Relaxed structures from a DFT study of these cases:
- C on O's site with added H near the interface of amorphous SiO2 on amorphous InGaZnO4
- C on O's site near the interface of amorphous SiO2 on amorphous InGaZnO4

They can include metastable forms and reference structures, such as a clean host or a free molecule. Learned potentials proposed many of the starting structures, and made any amorphous part.

A periodic cell (CGa20HIn20O149Si35Zn20, charge +3), relaxed in r2SCAN:
246
Lattice="11 0 0 0 11 0 0 0 26.3236" pbc="T T T"
Si 9.315 10.053 0.158
O 4.727 10.23 0.162
O 7.622 9.906 0.261
O 6.732 1.849 0.357
O 9.759 0.514 0.541
Zn 8.857 2.127 0.548
O 1.565 7.433 0.496
O 4.657 3.678 0.559
Zn 0.435 5.77 0.612
Ga 6.29 0.129 0.745
O 2.164 2.452 0.764
O 2.061 10.35 0.833
In 5.386 5.738 0.861
O 9.516 6.009 0.991
O 6.525 7.475 1.183
O 10.019 8.998 1.208
In 8.534 7.574 1.784
Ga 0.967 8.701 1.839
Zn 3.049 3.817 1.971
O 9.131 3.208 2.147
In 1.915 0.949 2.215
O 1.124 4.689 2.2
O 6.097 10.804 2.533
Zn 4.685 9.35 2.611
O 4.359 5.347 2.676
Ga 10.772 3.553 2.847
O 2.832 8.41 2.789
O 0.148 7.409 3.048
O 6.086 2.796 3.215
O 0.783 10.171 3.195
Zn 7.931 2.385 3.345
O 3.544 10.916 3.334
O 0.517 1.969 3.394
O 3.205 2.536 3.512
O 8.206 8.511 3.622
Zn 3.787 6.958 3.706
Ga 5.61 4.47 3.778
Zn 7.481 10.267 3.837
O 7.068 5.594 3.881
Zn 0.954 5.85 3.885
In 5.067 1.184 4.034
Ga 2.34 9.736 4.1
O 8.604 0.819 4.242
O 5.22 8.231 4.242
O 10.475 4.443 4.515
In 10.054 8.104 4.641
In 10.68 0.548 4.687
Zn 6.923 7.383 4.774
O 2.564 6.103 4.975
Ga 2.587 2.151 5.208
In 8.499 4.864 5.246
O 6.282 10.899 5.332
O 1.735 0.543 5.498
O 4.878 4.549 5.484
O 7.357 3.163 5.694
O 2.792 9.02 5.699
O 10.372 9.773 5.718
O 8.745 6.867 5.772
Zn 5.09 9.352 5.916
O 4.276 1.798 5.973
O 0.372 6.992 6.005
Zn 10.864 3.505 6.304
Ga 3.256 4.921 6.295
In 7.9 1.167 6.359
O 10.06 1.739 6.414
O 1.897 3.517 6.371
Ga 2.078 7.497 6.469
Ga 5.778 3.538 6.784
O 6.298 7.976 6.865
O 9.484 4.676 7.247
Ga 10.182 6.443 7.286
In 2.143 10.459 7.296
O 3.335 6.429 7.44
Zn 10.072 9.804 7.578
O 4.348 10.147 7.612
Ga 4.628 0.985 7.719
O 6.231 1.903 7.701
O 8.188 10.485 7.718
O 4.023 3.894 7.898
O 6.54 4.971 7.861
Zn 5.326 6.637 7.939
Ga 7.566 8.78 7.876
O 1.705 8.525 8.111
O 9.315 7.869 8.206
O 2.846 1.272 8.36
Zn 10.361 1.582 8.425
Ga 2.375 3.064 8.396
O 0.388 10.903 8.387
O 8.547 2.304 8.716
Ga 8.015 4.114 8.679
O 0.513 6.034 8.697
O 0.555 3.159 8.888
In 2.344 6.982 9.416
Ga 6.943 1.573 9.608
O 4.642 7.641 9.56
O 5.241 0.663 9.695
Ga 10.848 4.662 9.745
O 7.359 8.519 9.745
Zn 4.82 4.143 9.78
O 8.989 5.281 9.829
In 4.715 9.671 9.807
Ga 8.751 7.138 9.874
Zn 0.851 9.704 9.993
O 6.597 3.382 10.101
O 3.104 3.169 10.261
O 2.73 10.191 10.485
O 3.611 5.66 10.608
In 2.919 1.206 10.737
O 10.342 10.75 10.728
O 1.484 8.099 11.094
In 8.504 9.844 11.074
O 7.66 0.85 11.204
O 9.479 7.838 11.335
O 0.644 5.1 11.384
O 6.37 5.859 11.372
Ga 4.743 6.969 11.415
O 9.668 2.884 11.477
Zn 2.487 4.39 11.639
Ga 10.484 1.245 11.816
O 4.785 8.838 11.942
O 1.272 1.776 12.069
In 7.591 3.178 12.084
C 7.21 5.412 12.18
In 0.171 7.088 12.411
O 3.744 0.529 12.521
Zn 10.713 3.988 12.716
In 2.719 9.303 12.669
H 7.689 6.155 12.839
O 5.551 2.685 12.86
O 7.549 9.505 12.896
O 4.437 6.5 13.187
O 9.852 0.212 13.31
Zn 7.808 0.462 13.418
Si 4.826 1.31 13.428
O 2.801 4.558 13.551
O 10.107 5.653 13.611
O 1.955 7.253 13.624
Ga 5.702 9.302 13.583
O 10.355 8.579 13.738
O 1.292 10.438 13.81
O 5.922 0.204 13.85
O 8.19 2.282 13.976
Si 3.076 6.157 13.974
Zn 8.479 8.245 14.027
Si 10.733 10.096 14.143
In 1.742 1.624 14.164
O 10.844 2.763 14.19
In 4.757 3.936 14.512
O 3.973 9.349 14.504
O 3.893 1.996 14.601
O 6.508 7.924 14.571
O 6.343 5.168 14.774
Si 9.419 2.659 14.994
Si 9.667 5.563 15.176
Si 6.766 6.566 15.436
O 8.454 6.665 15.36
O 9.046 4.136 15.543
O 3.466 5.918 15.565
O 10.244 10.209 15.679
O 1.569 1.815 16.149
O 10.909 5.867 16.135
Si 3.968 9.676 16.122
O 9.549 1.672 16.249
O 5.296 10.537 16.382
O 7.803 10.816 16.544
O 2.677 10.487 16.629
Si 9.387 0.133 16.699
O 4.362 3.871 16.786
O 6.341 6.798 16.963
O 4.158 8.331 16.978
Si 3.424 5.231 17.055
O 6.14 1.861 17.203
Si 6.415 0.246 17.27
Si 2.279 0.944 17.278
O 1.928 4.859 17.486
Si 0.448 5.544 17.623
Si 4.848 2.631 17.824
O 3.624 1.612 17.919
Si 5.13 7.399 17.867
O 4.172 6.11 18.173
O 9.873 10.811 18.187
O 0.581 6.992 18.314
O 1.287 0.781 18.535
O 10.464 4.575 18.456
O 6.388 10.737 18.803
O 5.786 8.163 19.134
Si 10.816 0.694 19.175
O 5.271 3.3 19.221
O 10.006 2.093 19.284
O 2.586 8.107 19.628
Si 10.279 3.605 19.749
Si 1.146 7.38 19.767
Si 5.847 9.641 19.867
O 4.317 9.957 20.291
O 3.102 4.013 20.422
O 0.146 8.395 20.522
O 10.996 0.018 20.618
O 0.634 3.522 20.606
Si 4.693 3.921 20.6
O 1.336 6.029 20.619
O 9.097 4.164 20.725
O 5.225 5.435 20.827
Si 3.297 8.86 20.881
Si 1.748 4.551 21.094
O 6.698 9.697 21.231
Si 0.544 9.715 21.391
O 2.144 9.662 21.676
O 4.039 7.709 21.775
O 5.059 3.008 21.876
Si 4.971 6.421 22.088
Si 8.838 3.956 22.311
O 6.44 6.927 22.493
O 7.589 2.98 22.551
O 1.88 4.602 22.696
Si 6.751 10.334 22.747
O 6.074 0.805 22.781
O 10.856 9.699 22.831
Si 6.127 2.401 22.927
O 8.871 7.993 22.894
O 10.203 3.431 23
O 8.51 5.368 23.115
O 8.336 10.56 23.063
O 4.318 5.514 23.291
Si 7.819 6.852 23.283
Si 9.415 9.429 23.45
Si 2.881 5.003 23.883
O 6.072 9.392 23.855
O 5.74 2.839 24.454
Si 10.593 3.394 24.577
O 2.311 6.313 24.668
O 0.742 2.29 24.848
O 2.954 3.665 24.821
O 7.55 6.911 24.896
O 9.644 9.409 25.041
O 2.84 9.047 25.075
O 3.002 0.873 25.186
O 10.917 4.869 25.22
O 9.135 3.114 25.284
Si 2.249 2.324 25.458
In 8.716 5.214 25.609
In 6.134 8.43 25.624
Si 2.738 7.516 25.66
Si 3.138 10.414 25.927
Si 5.943 3.157 26.028
O 4.295 7.196 26.11
O 6.871 4.499 26.262

A periodic cell (CGa20HIn20O149Si35Zn20, charge +4, net moment 1 μB), relaxed in r2SCAN:
246
Lattice="11 0 0 0 11 0 0 0 26.3236" pbc="T T T"
Si 9.329 10.07 0.149
O 4.734 10.236 0.151
O 7.638 9.924 0.266
O 6.751 1.863 0.374
Zn 8.885 2.128 0.5
O 1.579 7.443 0.488
O 9.788 0.52 0.569
O 4.674 3.685 0.556
Zn 0.449 5.784 0.583
Ga 6.293 0.138 0.733
O 2.164 2.474 0.75
In 5.399 5.748 0.848
O 2.06 10.357 0.82
O 9.531 6.015 0.984
O 6.541 7.482 1.171
O 10.033 8.998 1.184
In 8.546 7.584 1.769
Ga 0.958 8.719 1.814
Zn 3.054 3.836 1.951
O 9.15 3.227 2.099
In 1.88 0.965 2.183
O 1.127 4.716 2.195
O 6.068 10.831 2.524
Zn 4.652 9.388 2.598
O 4.355 5.378 2.669
Ga 10.769 3.587 2.832
O 2.819 8.436 2.786
O 0.137 7.445 3.051
Zn 7.921 2.396 3.242
O 6.088 2.832 3.248
O 0.755 10.2 3.179
O 3.505 10.952 3.327
O 0.528 2.014 3.406
O 3.209 2.58 3.505
O 8.199 8.539 3.607
Zn 3.775 6.984 3.697
Ga 5.59 4.506 3.786
Zn 7.456 10.291 3.815
O 7.049 5.632 3.885
Zn 0.948 5.882 3.857
In 5.033 1.219 4.017
Ga 2.31 9.761 4.085
O 8.575 0.859 4.207
O 5.198 8.269 4.255
O 10.447 4.477 4.505
In 10.039 8.145 4.638
In 10.646 0.58 4.661
Zn 6.908 7.428 4.755
O 2.536 6.144 4.977
Ga 2.534 2.182 5.173
In 8.48 4.904 5.234
O 6.26 10.939 5.318
O 1.681 0.581 5.494
O 4.855 4.601 5.496
O 2.736 9.061 5.697
O 10.329 9.819 5.726
O 7.331 3.229 5.761
O 8.718 6.915 5.791
Zn 5.076 9.387 5.921
O 4.221 1.823 5.955
O 0.336 7.043 6.021
In 7.857 1.202 6.311
Zn 10.823 3.538 6.288
Ga 3.216 4.946 6.286
O 10.014 1.77 6.404
O 1.855 3.548 6.358
Ga 2.049 7.531 6.462
Ga 5.742 3.582 6.796
O 6.273 8.018 6.909
O 9.454 4.737 7.262
Ga 10.126 6.518 7.289
In 2.049 10.49 7.279
O 3.302 6.455 7.445
Zn 9.99 9.887 7.575
O 4.299 10.165 7.603
Ga 4.53 1.01 7.68
O 6.159 1.909 7.683
O 8.114 10.534 7.73
O 3.975 3.899 7.891
O 6.474 4.986 7.939
Zn 5.292 6.662 7.928
Ga 7.531 8.816 7.934
O 1.683 8.568 8.126
O 2.752 1.282 8.333
O 9.275 7.901 8.29
Zn 10.298 1.637 8.415
Ga 2.314 3.075 8.375
O 0.305 10.94 8.44
Ga 8.028 4.187 8.649
O 8.492 2.381 8.699
O 0.488 6.099 8.692
O 0.497 3.206 8.868
In 2.322 7.001 9.399
Ga 6.839 1.627 9.482
O 4.632 7.655 9.579
O 5.083 0.731 9.683
Ga 10.831 4.726 9.707
Zn 4.778 4.122 9.756
O 7.334 8.567 9.815
In 4.661 9.701 9.777
O 8.969 5.314 9.868
Ga 8.714 7.182 9.969
Zn 0.816 9.702 9.989
O 3.044 3.169 10.242
O 6.545 3.403 10.19
O 2.684 10.183 10.518
O 3.604 5.647 10.595
In 2.936 1.204 10.732
O 10.315 10.657 10.862
O 7.504 0.817 11.021
O 1.446 8.071 11.091
In 8.404 9.924 11.151
O 0.601 5.068 11.38
Ga 4.653 6.99 11.414
O 9.586 2.737 11.586
Zn 2.455 4.376 11.63
O 9.305 7.745 11.566
O 6.596 6.034 11.671
Ga 10.501 1.146 11.944
O 4.777 8.841 11.939
O 1.266 1.75 12.106
In 7.518 2.699 12.079
C 7.278 5.308 12.326
In 0.184 7.059 12.435
O 3.74 0.5 12.532
Zn 10.679 3.926 12.684
In 2.712 9.328 12.674
H 8.244 5.567 12.828
O 5.534 2.641 12.887
O 7.569 9.603 13.012
O 4.427 6.45 13.154
O 9.85 0.163 13.466
Si 4.801 1.272 13.464
O 2.786 4.519 13.536
O 10.074 5.601 13.599
O 1.963 7.217 13.631
Ga 5.701 9.285 13.576
Zn 8.518 8.087 13.741
O 10.41 8.523 13.817
O 5.898 0.188 13.911
O 1.314 10.421 13.851
Si 3.076 6.111 13.963
Zn 7.853 0.265 14.143
O 8.167 2.193 14.103
In 1.734 1.626 14.2
O 10.835 2.761 14.209
Si 10.775 10.034 14.236
O 6.524 7.82 14.394
In 4.759 3.916 14.528
O 3.984 9.307 14.504
O 3.877 1.985 14.619
O 6.405 5.123 14.639
Si 9.436 2.648 15.049
Si 9.677 5.543 15.188
Si 6.791 6.534 15.339
O 8.469 6.65 15.306
O 3.528 5.846 15.538
O 9.047 4.124 15.579
O 10.351 10.176 15.793
O 10.937 5.853 16.113
Si 3.978 9.631 16.122
O 1.582 1.816 16.181
O 9.629 1.666 16.304
O 5.352 10.43 16.387
O 7.847 10.865 16.384
O 2.715 10.484 16.615
Si 9.451 0.125 16.742
O 4.387 3.823 16.788
O 6.316 6.765 16.847
O 4.133 8.28 16.972
Si 3.456 5.192 17.053
Si 6.453 0.203 17.235
O 6.129 1.804 17.186
Si 2.28 0.916 17.295
O 1.952 4.85 17.466
Si 0.473 5.54 17.611
Si 4.854 2.586 17.842
Si 5.154 7.361 17.824
O 3.618 1.583 17.957
O 4.22 6.064 18.16
O 0.607 6.991 18.289
O 9.781 10.81 18.265
O 10.486 4.571 18.437
O 1.249 0.694 18.509
O 6.535 10.668 18.748
O 5.86 8.125 19.063
Si 10.8 0.681 19.212
O 5.302 3.261 19.224
O 10.029 2.099 19.293
O 2.627 8.101 19.581
Si 10.304 3.615 19.746
Si 1.183 7.384 19.74
Si 5.926 9.596 19.818
O 4.386 9.933 20.19
O 3.135 4.016 20.403
O 0.196 8.41 20.495
O 0.667 3.531 20.587
Si 4.724 3.908 20.599
O 1.373 6.034 20.591
O 0.009 0.025 20.655
O 9.121 4.183 20.712
O 5.271 5.418 20.816
Si 3.352 8.863 20.82
Si 1.782 4.558 21.077
O 6.739 9.668 21.2
Si 0.6 9.713 21.387
O 2.21 9.683 21.617
O 4.093 7.716 21.719
O 5.072 2.999 21.881
Si 5.01 6.423 22.063
Si 8.859 3.97 22.298
O 7.608 2.997 22.536
O 6.476 6.933 22.474
O 6.128 0.798 22.741
O 1.91 4.614 22.678
Si 6.811 10.33 22.71
O 10.932 9.659 22.837
Si 6.157 2.392 22.917
O 8.915 7.992 22.891
O 10.229 3.442 22.975
O 8.403 10.561 22.99
O 8.535 5.376 23.113
O 4.341 5.535 23.272
Si 7.849 6.862 23.274
Si 9.466 9.432 23.428
O 6.147 9.401 23.838
Si 2.907 5.017 23.867
O 5.768 2.811 24.452
Si 10.612 3.407 24.552
O 2.332 6.32 24.659
O 0.76 2.303 24.828
O 2.979 3.678 24.806
O 7.572 6.922 24.887
O 9.657 9.455 25.024
O 2.85 9.057 25.063
O 3.014 0.885 25.182
O 9.15 3.123 25.25
O 10.93 4.878 25.204
Si 2.265 2.341 25.441
In 8.731 5.221 25.597
Si 2.754 7.527 25.648
In 6.156 8.438 25.607
Si 3.144 10.423 25.914
Si 5.959 3.161 26.021
O 4.311 7.212 26.102
O 6.882 4.508 26.245

A periodic cell (CGa20HIn20O149Si35Zn20, charge +2, net moment 1 μB), relaxed in r2SCAN:
246
Lattice="11 0 0 0 11 0 0 0 26.3236" pbc="T T T"
O 4.736 10.267 0.121
Si 9.307 10.071 0.163
O 6.712 1.882 0.347
O 7.616 9.952 0.254
O 9.761 0.537 0.517
O 4.649 3.737 0.549
O 1.557 7.467 0.526
Zn 8.833 2.142 0.563
Zn 0.45 5.785 0.586
Ga 6.272 0.161 0.736
O 2.167 2.491 0.742
O 2.09 10.403 0.818
In 5.401 5.78 0.897
O 9.541 6.005 1.012
O 6.615 7.463 1.175
O 10.003 9.021 1.224
In 8.603 7.558 1.885
Ga 0.934 8.717 1.897
Zn 3.033 3.857 1.96
In 1.908 0.986 2.194
O 9.083 3.192 2.177
O 1.085 4.712 2.197
O 6.057 10.819 2.515
O 4.314 5.403 2.68
Zn 4.603 9.389 2.651
O 2.718 8.453 2.849
Ga 10.717 3.588 2.854
O 0.023 7.447 3.108
O 0.76 10.26 3.133
O 6.04 2.851 3.175
O 0.521 2.032 3.405
Zn 7.885 2.441 3.44
O 3.511 10.933 3.353
O 3.19 2.552 3.476
Zn 3.686 6.996 3.744
O 8.182 8.515 3.699
Ga 5.57 4.516 3.775
Zn 7.42 10.265 3.836
O 7.035 5.635 3.923
Zn 0.865 5.866 3.864
In 5.043 1.222 3.998
O 8.576 0.799 4.231
O 5.155 8.246 4.225
Ga 2.251 9.829 4.174
O 10.39 4.481 4.517
In 10.654 0.566 4.615
Zn 6.847 7.412 4.846
In 9.983 8.074 4.793
O 2.431 6.134 4.984
Ga 2.569 2.173 5.178
In 8.422 4.913 5.338
O 6.209 10.927 5.295
O 1.768 0.535 5.457
O 4.801 4.596 5.459
O 7.311 3.13 5.609
O 2.726 8.987 5.717
O 10.697 9.753 5.659
O 8.636 6.918 5.918
Zn 5.052 9.356 5.92
O 4.282 1.884 5.953
O 0.221 6.972 6.203
O 1.847 3.513 6.325
Zn 10.821 3.497 6.283
Ga 3.168 4.936 6.276
In 7.854 1.155 6.351
O 10.05 1.69 6.399
Ga 1.951 7.503 6.525
Ga 5.68 3.484 6.713
O 6.199 7.951 6.859
O 9.428 4.621 7.255
O 8.233 10.251 7.326
In 2.14 10.437 7.295
O 3.235 6.413 7.441
Zn 10.089 10.123 7.4
Ga 10.037 6.423 7.526
O 4.335 10.151 7.599
Ga 4.59 0.978 7.706
O 6.2 1.864 7.667
O 6.535 4.907 7.735
O 3.976 3.896 7.869
Zn 5.271 6.571 7.902
Ga 7.501 8.679 7.935
O 1.663 8.537 8.168
O 2.816 1.26 8.303
Ga 2.364 3.039 8.399
O 0.409 10.96 8.408
Zn 10.349 1.625 8.464
O 8.48 2.172 8.639
Ga 7.974 4.015 8.618
O 8.803 7.45 8.587
O 0.554 3.152 8.845
O 0.449 6.03 8.807
In 2.358 6.968 9.451
O 4.622 7.585 9.521
Ga 6.841 1.575 9.626
O 5.124 0.735 9.707
Zn 4.788 4.125 9.743
O 6.981 9.192 9.655
Ga 10.87 4.58 9.815
In 4.851 9.634 9.813
O 9.022 4.963 9.88
O 6.565 3.401 10.009
Zn 0.867 9.677 9.959
O 3.088 3.12 10.242
Ga 8.413 6.675 10.269
O 2.782 10.122 10.487
O 3.665 5.602 10.607
In 3.029 1.141 10.731
O 10.321 10.68 10.72
In 8.426 9.906 10.99
O 6.717 6.141 11.074
O 1.414 8.078 11.056
O 7.626 0.965 11.217
O 9.788 2.806 11.447
O 0.712 5.054 11.41
Ga 4.899 6.879 11.363
O 9.213 7.694 11.517
Zn 2.551 4.336 11.659
Ga 10.563 1.164 11.834
In 7.676 3.197 12.004
O 4.82 8.74 11.953
O 1.355 1.664 12.069
C 7.204 5.344 12.16
In 0.212 7.046 12.398
O 3.835 0.463 12.53
In 2.777 9.275 12.647
Zn 10.77 3.935 12.724
O 7.563 9.566 12.838
O 5.606 2.649 12.855
H 6.931 5.799 13.1
O 4.582 6.275 13.122
O 9.898 0.17 13.322
Zn 7.855 0.471 13.443
Si 4.885 1.282 13.447
O 2.113 7.227 13.499
Zn 8.497 7.989 13.534
O 2.826 4.504 13.568
O 10.213 5.613 13.614
Ga 5.767 9.283 13.568
O 10.4 8.521 13.705
O 1.332 10.375 13.822
O 5.977 0.189 13.916
O 8.262 2.301 13.942
Si 3.181 6.1 13.92
Si 10.761 10.028 14.143
In 1.802 1.569 14.177
O 10.914 2.705 14.178
O 6.592 7.799 14.367
In 4.875 3.938 14.453
O 4.049 9.305 14.515
O 3.939 1.988 14.592
Si 9.485 2.638 14.979
O 6.35 5.143 15.121
Si 9.739 5.557 15.171
O 8.537 6.653 15.311
O 3.516 5.951 15.53
Si 6.87 6.613 15.458
O 9.157 4.115 15.55
O 10.289 10.162 15.684
O 10.982 5.878 16.13
Si 4.003 9.671 16.12
O 9.592 1.633 16.222
O 1.613 1.839 16.161
O 5.333 10.513 16.424
O 2.71 10.509 16.578
O 7.836 10.81 16.571
Si 9.427 0.097 16.685
O 4.356 3.844 16.764
O 6.494 7.123 16.937
Si 3.518 5.26 17.014
O 4.13 8.354 17.033
O 6.166 1.865 17.203
Si 6.45 0.252 17.285
Si 2.32 0.946 17.271
O 2.023 4.967 17.522
Si 0.516 5.587 17.621
Si 4.866 2.638 17.808
O 3.663 1.594 17.935
Si 5.208 7.474 17.855
O 4.368 6.096 18.097
O 9.914 10.804 18.183
O 0.573 7.04 18.317
O 1.336 0.75 18.533
O 10.553 4.591 18.456
O 6.415 10.775 18.833
Si 10.858 0.694 19.158
O 5.277 3.315 19.211
O 5.79 8.203 19.181
O 10.071 2.107 19.252
O 2.594 8.129 19.635
Si 10.331 3.615 19.735
Si 1.147 7.412 19.768
Si 5.859 9.685 19.892
O 4.325 9.996 20.315
O 3.117 4.052 20.432
O 0.154 8.421 20.542
O 0.019 0.043 20.619
O 0.658 3.535 20.638
Si 4.709 3.94 20.589
O 1.332 6.053 20.608
O 9.125 4.158 20.695
O 5.248 5.449 20.833
Si 3.309 8.884 20.884
Si 1.762 4.587 21.101
O 6.705 9.746 21.26
Si 0.556 9.743 21.403
O 2.155 9.679 21.69
O 4.046 7.727 21.774
O 5.066 3.021 21.867
Si 4.989 6.447 22.082
Si 8.849 3.977 22.281
O 7.594 3.009 22.531
O 6.455 6.966 22.475
O 1.892 4.675 22.703
O 6.082 0.837 22.833
O 10.865 9.741 22.843
Si 6.761 10.367 22.778
Si 6.135 2.437 22.931
O 8.886 8.027 22.881
O 10.196 3.446 22.999
O 8.527 5.4 23.058
O 8.347 10.594 23.091
O 4.339 5.552 23.299
Si 7.838 6.875 23.256
Si 9.425 9.455 23.461
Si 2.903 5.04 23.892
O 6.093 9.405 23.875
O 5.754 2.91 24.449
Si 10.585 3.425 24.574
O 2.348 6.327 24.725
O 0.742 2.327 24.837
O 2.968 3.682 24.796
O 7.57 6.918 24.87
O 2.835 9.068 25.077
O 9.643 9.407 25.053
O 3.004 0.904 25.151
O 10.913 4.909 25.195
O 9.14 3.149 25.305
Si 2.253 2.351 25.438
In 8.715 5.25 25.625
In 6.183 8.449 25.649
Si 2.749 7.555 25.703
Si 3.147 10.45 25.906
Si 5.94 3.204 26.031
O 4.305 7.261 26.177
O 6.878 4.533 26.286

A periodic cell (CGa20HIn20O149Si35Zn20, net moment 1 μB), relaxed in r2SCAN:
246
Lattice="11 0 0 0 11 0 0 0 26.3236" pbc="T T T"
Si 9.331 10.08 0.114
O 4.771 10.294 0.059
O 7.639 9.97 0.183
O 9.78 0.554 0.435
O 6.738 1.891 0.405
O 1.564 7.48 0.518
Zn 8.853 2.149 0.618
O 4.66 3.752 0.573
Zn 0.468 5.786 0.591
Ga 6.296 0.158 0.735
O 2.183 2.507 0.733
O 2.12 10.435 0.812
In 5.423 5.798 0.935
O 9.562 6.027 0.995
O 6.663 7.469 1.158
O 10.015 9.041 1.184
In 8.653 7.571 1.912
Ga 0.937 8.722 1.907
Zn 3.011 3.885 1.984
In 1.913 1.007 2.202
O 9.05 3.239 2.188
O 1.077 4.735 2.195
O 6.073 10.783 2.496
O 4.316 5.408 2.679
Zn 4.638 9.376 2.709
O 2.73 8.459 2.832
Ga 10.7 3.617 2.86
O 10.973 7.477 3.085
O 0.753 10.249 3.137
O 6.014 2.844 3.159
O 0.454 2.016 3.317
O 3.53 10.933 3.325
O 3.151 2.542 3.447
Zn 7.873 2.49 3.488
O 8.178 8.551 3.68
Ga 5.569 4.511 3.786
Zn 3.68 6.994 3.751
O 7.03 5.631 3.907
Zn 0.815 5.91 3.91
Zn 7.421 10.29 3.873
In 5.052 1.208 4.01
O 8.573 0.826 4.237
Ga 2.264 9.847 4.154
O 5.155 8.218 4.26
O 10.376 4.532 4.493
In 10.659 0.612 4.659
In 9.977 8.183 4.793
O 2.435 6.136 4.935
Zn 6.849 7.405 4.878
Ga 2.581 2.22 5.181
O 6.176 10.889 5.284
O 1.773 0.569 5.39
O 4.782 4.588 5.449
In 8.413 4.94 5.373
O 7.306 3.145 5.564
O 2.679 9.011 5.703
O 10.615 9.839 5.764
O 4.287 1.903 5.919
O 8.608 6.96 5.85
Zn 5.044 9.313 5.972
O 0.212 6.999 6.094
O 10.126 1.863 6.31
O 1.883 3.567 6.282
Zn 10.887 3.656 6.315
Ga 3.177 4.991 6.292
In 7.939 1.236 6.363
Ga 1.913 7.532 6.511
Ga 5.651 3.504 6.726
O 6.229 7.941 6.944
In 2.016 10.492 7.248
O 9.475 4.765 7.261
O 3.056 6.409 7.44
Ga 10.021 6.614 7.497
O 8.204 10.492 7.454
O 6.16 1.838 7.62
O 6.611 4.902 7.643
Zn 10.071 9.81 7.639
O 4.262 10.152 7.57
Ga 4.529 0.974 7.67
O 4.016 3.908 7.901
Ga 7.537 8.829 7.885
O 2.761 1.273 8.19
O 1.576 8.624 8.162
Zn 10.377 1.657 8.336
O 9.233 8.111 8.278
Ga 2.402 3.039 8.446
Zn 5.668 6.617 8.358
O 8.508 2.223 8.463
O 0.338 10.997 8.457
Ga 7.979 4.028 8.588
O 0.568 3.243 8.763
O 0.399 6.148 8.753
Ga 6.843 1.481 9.427
In 2.293 6.983 9.395
O 4.346 7.652 9.494
O 6.856 9.113 9.591
O 5.048 0.724 9.677
Ga 10.795 4.684 9.65
In 4.772 9.626 9.732
Zn 4.847 4.109 9.821
O 8.966 4.974 9.846
O 6.641 3.318 9.945
Zn 0.939 9.682 9.989
O 3.136 3.046 10.245
O 6.277 6.14 10.36
O 3.484 5.565 10.569
O 2.853 10.139 10.733
O 10.319 10.376 10.841
O 7.682 0.713 10.88
In 8.381 9.634 10.896
In 3.163 1.144 10.981
Ga 7.953 5.907 11.134
O 1.392 8.027 11.085
O 0.532 4.99 11.323
Ga 4.777 6.738 11.301
O 9.709 2.566 11.465
Zn 2.371 4.281 11.528
O 9.002 7.381 11.587
Ga 10.544 0.938 11.822
In 7.655 2.668 11.872
O 1.252 1.642 11.951
O 4.754 8.492 12.051
O 5.604 2.363 12.282
In 0.136 6.929 12.335
Zn 10.622 3.839 12.629
C 7.547 4.791 12.696
In 2.696 8.956 12.726
O 7.556 9.474 12.809
O 3.545 0.984 13.081
O 4.518 5.73 13.084
O 9.905 0.059 13.397
O 2.147 6.886 13.407
Si 5.051 1.454 13.52
O 2.417 4.173 13.463
H 8.116 5.179 13.53
Zn 8.503 7.906 13.512
Ga 5.752 9.163 13.538
O 5.914 0.087 13.71
Zn 7.893 0.196 13.713
O 10.269 5.511 13.677
O 10.386 8.393 13.698
O 1.348 10.171 13.753
Si 3.068 5.636 13.902
In 1.882 1.996 13.991
In 5.824 4.186 13.977
O 8.193 2.084 14.055
O 10.845 2.664 14.15
Si 10.813 9.894 14.136
O 6.678 7.724 14.389
O 4.073 9.174 14.529
O 5.002 2.475 14.754
Si 9.46 2.536 14.994
Si 9.798 5.458 15.229
O 9.116 4.027 15.549
O 3.393 5.635 15.492
O 8.661 6.619 15.456
O 6.316 5.306 15.592
Si 7.006 6.721 15.644
O 10.354 10.033 15.701
O 2.087 2.023 15.972
Si 4.04 9.673 16.09
O 9.715 1.546 16.242
O 0.08 5.685 16.16
O 5.371 10.563 16.301
O 2.733 10.52 16.491
O 7.89 10.753 16.487
Si 9.494 0.001 16.664
O 4.402 3.732 17.046
Si 3.6 5.114 17.019
O 6.643 7.448 17.04
Si 2.46 1.003 17.133
O 4.184 8.448 17.123
Si 6.503 0.173 17.253
O 6.304 1.776 17.379
O 2.115 4.943 17.67
Si 0.601 5.503 17.666
Si 4.959 2.52 17.931
Si 5.255 7.506 17.882
O 3.78 1.415 18.003
O 4.475 6.1 17.969
O 1.263 0.927 18.218
O 9.925 10.745 18.191
O 0.569 6.991 18.31
O 10.605 4.533 18.503
O 6.458 10.545 18.747
Si 10.921 0.698 19.053
O 10.074 2.057 19.301
O 5.731 8.079 19.332
O 5.357 3.088 19.404
O 2.605 8.096 19.63
Si 10.352 3.565 19.774
Si 1.158 7.374 19.75
Si 5.865 9.603 19.912
O 3.132 4 20.437
O 4.341 9.962 20.35
O 0.288 0.024 20.466
O 0.169 8.389 20.526
O 1.344 6.016 20.595
O 0.669 3.497 20.698
Si 4.715 3.843 20.663
O 9.128 4.112 20.71
O 5.274 5.355 20.865
Si 3.337 8.82 20.888
Si 1.788 4.559 21.106
Si 0.615 9.723 21.348
O 6.73 9.762 21.261
O 2.185 9.575 21.734
O 4.063 7.654 21.766
O 4.98 2.999 22.016
Si 5.031 6.396 22.079
Si 8.837 3.955 22.294
O 6.499 6.947 22.425
O 7.555 3.017 22.542
O 1.944 4.694 22.702
O 10.83 9.827 22.734
Si 6.754 10.351 22.789
O 6.076 0.819 22.879
O 8.915 8.03 22.857
Si 6.118 2.419 22.999
O 10.174 3.41 23.018
O 8.553 5.397 23.044
O 8.333 10.594 23.114
Si 7.866 6.874 23.237
O 4.397 5.549 23.338
Si 9.44 9.469 23.425
O 6.088 9.349 23.845
Si 2.945 5.049 23.904
O 5.783 2.882 24.519
Si 10.589 3.427 24.59
O 2.383 6.34 24.724
O 0.76 2.342 24.829
O 2.993 3.689 24.799
O 7.587 6.919 24.844
O 9.708 9.412 25.008
O 3.014 0.918 25.129
O 2.851 9.079 25.079
O 10.924 4.92 25.179
O 9.155 3.158 25.341
Si 2.269 2.363 25.439
In 8.722 5.258 25.638
Si 2.768 7.569 25.712
In 6.197 8.452 25.652
Si 3.17 10.47 25.899
Si 5.96 3.209 26.093
O 4.321 7.274 26.196
O 6.894 4.546 26.316
